Calculated properties

* AgZnAl14 in Amm2: r²SCAN shortest Al–Al distance 2.80 Å, nearest-neighbour Zn–Al distance 2.80 Å, nearest-neighbour Ag–Al distance 2.81 Å
* cubic molybdenum(VI) fluoride: HSE computed energy gap 6.08 eV
* LiMo6Cl13 in P-1: r2SCAN+U elastic constant C24 -0.4 GPa, elastic constant C25 1.3 GPa, elastic constant C26 -2.8 GPa, elastic constant C34 7.7 GPa, elastic constant C35 -6.3 GPa, elastic constant C36 -2.9 GPa
* ZrRhPdSn in F-43m, no. 216: r²SCAN Zr 4d orbital occupancy per atom 2.9, centroid of the occupied Zr 4d PDOS (E_F = 0) -3.03 eV, Rh 4d orbital occupancy per atom 8.4, centroid of the occupied Rh 4d PDOS (E_F = 0) -2.68 eV, Pd 4d orbital occupancy per atom 9.3, centroid of the occupied Pd 4d PDOS (E_F = 0) -3.76 eV
* CoGaWO6 in P4_2nm, no. 102: r2SCAN+U distance to the convex hull 58 meV atom⁻¹, mass per unit volume 7.56 g/cm3
* LiRuO4 in Cmcm: r²SCAN Ru 4d orbital occupancy per atom 5.2, centroid of the occupied Ru 4d PDOS (E_F = 0) -7.00 eV, O 2p orbital occupancy per atom 4.7, centroid of the occupied O 2p PDOS (E_F = 0) -4.34 eV
* La2WTe6O18 in P3c1: r2SCAN+rVV10 average Bader volume of La 17.3 Å^3, average Bader volume of W 10.4 Å^3, average Bader volume of Te 17.6 Å^3, average Bader volume of O 14.0 Å^3
* La2Ti3O9 in P-1, no. 2: r²SCAN elastic constant C24 -11.0 GPa, elastic constant C25 5.1 GPa, elastic constant C26 -13.6 GPa, elastic constant C34 -13.1 GPa, elastic constant C35 -1.5 GPa, elastic constant C36 -11.2 GPa
* Sr3Te2S in P-3m1: r2SCAN+rVV10 nearest-neighbour Sr–S distance 3.10 Å, nearest-neighbour Sr–Te distance 3.29 Å
* NiCu in R-3m: r²SCAN Re(ε) at 633 nm -14, optical dielectric constant (imaginary part, 633 nm) 17
* V12Al3Ge in Pmmm, no. 47: r²SCAN average Bader volume of V 13.1 Å^3, average Bader volume of Al 15.0 Å^3, average Bader volume of Ge 18.8 Å^3
* Cu15Al4Si in P4/mmm, no. 123: r²SCAN shortest Cu–Cu distance 2.53 Å, nearest-neighbour Cu–Si distance 2.53 Å, nearest-neighbour Cu–Al distance 2.57 Å
* Cm2Sb in I4/mmm, no. 139: r2SCAN+rVV10 net magnetic moment 15.71 μB per formula unit, μ_0M 2.09 T, spin polarization at the Fermi level 18 %
* NaMn2Cl5 in Cmcm, no. 63: r2SCAN+U+rVV10 average net Bader charge per Na atom 0.89 e, average net Bader charge per Mn atom 1.43 e, average net Bader charge per Cl atom -0.75 e
* Ca4Ti4GeSi3O20 in P1, no. 1: r²SCAN average volume per atom 11.7 Å³ per atom
* TlCdSF in R-3m, no. 166: r2SCAN+rVV10 m_e* in the ab plane 0.24 m_0, electron effective mass along the c axis 0.90 m_0
* CeCd3P3 in P6_3/mmc, no. 194: r²SCAN largest spin magnetic moment in an atom-centered sphere 1.01 μ_B, altermagnetic stabilisation energy, min E_other − min E_AM -0.9 meV per magnetic atom
* Sr2Au3Ge in Pmm2, no. 25: r²SCAN electronic DOS at the Fermi energy 0.34 per eV per atom
* C8H20N2NiO6 in P2_1/c, no. 14: r2SCAN+rVV10 Ni local moment 1.64 μ_B
* Mg8InGa2 in P-1, no. 2: r²SCAN Re(ε) at 633 nm -35, optical dielectric constant (imaginary part, 633 nm) 20
* Ba2Pd4Ga3Si in P-4m2: r²SCAN perceptual lightness L* 85, CIELAB a* (+ red, − green) -4, CIE b* 14, C*_ab 15
* Sr2AgAu6Si in C2/m, no. 12: r²SCAN Ag 4d orbital occupancy per atom 9.8, centroid of the occupied Ag 4d PDOS (E_F = 0) -4.92 eV, Au 5d orbital occupancy per atom 9.7, centroid of the occupied Au 5d PDOS (E_F = 0) -4.78 eV, Si 3p orbital occupancy per atom 3.3, centroid of the occupied Si 3p PDOS (E_F = 0) -4.08 eV
* Sr3ZnAl4 in Pmmn, no. 59: r²SCAN perceptual lightness L* 79, CIELAB a* (+ red, − green) -1, CIE b* 2, C*_ab 2
* Nb4NiRh4 in I4/mmm: r²SCAN ε_2^inter(0.5 eV) 86, ε_2^inter(0.75 eV) 58, ε_2^inter(1 eV) 43, ε_2^inter(1.25 eV) 38, ε_2^inter(1.5 eV) 38, ε_2^inter(2 eV) 36